First-principles data

DFT (r2SCAN) predicts that Nb2CoPd in P4/mmm, No. 123 has a plasma frequency of 5.26 eV, a rms Fermi velocity of 4.80 ×10⁵ m/s, a resistivity times mean free path of 9.11 ×10⁻¹⁶ Ω m², a lowest plasma frequency of 4.58 eV, a highest plasma frequency of 5.57 eV and a resistivity times mean free path along best axis of 8.19 ×10⁻¹⁶ Ω m².